First-principles data

According to PBEsol, La2OTe2 (Ibam) (remark: without spin-orbit coupling) has a calculated VBM–CBM gap of 0.11 eV. At the HSE06 level, Ba4La2Ti3Nb2O18 (R-3m) shows a calculated VBM–CBM gap of 3.88 eV. At the r2SCAN level, MnPd2Zn (I4/mmm) shows a calculated VBM–CBM gap of 0.00 eV. According to r2SCAN, Hf11N12 (R-3m) has a calculated VBM–CBM gap of 0.00 eV. At the HSEsol level, Cd15Zn16AlPTe31 (P1) shows a calculated VBM–CBM gap of 1.79 eV. At the r2SCAN level, Li48TcO22N (Pm) shows a calculated VBM–CBM gap of 1.54 eV. According to HSEsol, ScGaO3 (Pnma) has a calculated VBM–CBM gap of 6.44 eV. At the r2SCAN level, La5Pt14B6 (P4/mmm) shows a calculated VBM–CBM gap of 0.00 eV. According to HSE06, cadmium phosphite (CdHPO3) (R-3) has a calculated VBM–CBM gap of 5.30 eV. According to r2SCAN+rVV10, LaWB4 (Pbam) has a calculated VBM–CBM gap of 0.32 eV. At the HSEsol level, Hf2Ti9SbO24 (P2) shows a calculated VBM–CBM gap of 1.65 eV. According to DD-r2SCANH with spin-orbit coupling, LuB3C3 (P-62m) has a calculated VBM–CBM gap of 0.90 eV. At the r2SCANh level, RuCd2H6 (R-3) shows a calculated VBM–CBM gap of 3.88 eV. At the HSE06 level, Li3LaAs2 (P-3m1) shows a calculated VBM–CBM gap of 0.87 eV. According to HSE06, CdSc22TcSe24S24 (P1) has a calculated VBM–CBM gap of 1.26 eV. According to an optimally tuned hybrid with spin-orbit coupling, Zn9Ge8Ta2O30 (R-3) has a calculated VBM–CBM gap of 5.31 eV.